wurtzite AlN (space group P63mc), Zr on Al's site next to interstitial N, charge -1, spin 1/2, about C1 symmetry, nucleus: Al with 4 N at 1.76 to 1.91 Å, 3.36 Å from the atom with the most spin by hybrid DFT (HSE06) (remark: this charge is never the stable one; the isotropic part lacks core polarization) => ²⁷Al Fermi contact coupling A_iso -18.1 MHz, ²⁷Al anisotropic hyperfine constant b (A∥ = a + 2b) 1.55 MHz